Calculated properties

Crystal; Space group; Theory; Formation energy [eV per atom]
Pb3FeMn2; #65; LDA; 0.36